First-principles data

m-hafnium dioxide, S at the O position adjacent to an O-site vacancy (SO–VO), charge -2, on the O site with 3 Hf at 2.04 to 2.14 Å, atom: Hf with 5 O at 2.08 to 2.24 Å and 1 S at 2.41 Å, 2.1 Å from the defect / r2SCAN meta-GGA / ground-state q_Bader(Hf): 2.16 e / Hf Bader charge variation ΔQ with respect to the perfect lattice: -0.49 e